rhombohedral Bi1 Co3 In1 S2 (No. 166), biaxial ε∥ = +3%, (0001) plane
functional: DFT-PBEsol
a: 5.508 Å
lattice parameter c: 13.01 Å
D_calc: 8.230 g/cm³
mean nearest-neighbour distance: 2.313 Å
shortest bond length from In to its first coordination sphere: 2.689 Å
longest In bond length in the first coordination shell: 2.689 Å

orthorhombic silica (No. 72), at a pressure of 8 GPa
functional: PBE+D3(BJ)
a: 4.660 Å
b-axis lattice constant: 5.767 Å
lattice parameter c: 4.687 Å
D_calc: 3.168 g/cm³
mean nearest-neighbour distance: 1.663 Å
shortest Si–X distance (X any atom): 1.663 Å
experiment: SiO2 (amorphous, fused quartz glass) at ambient pressure: density 2.2 g/cm³ (293 K)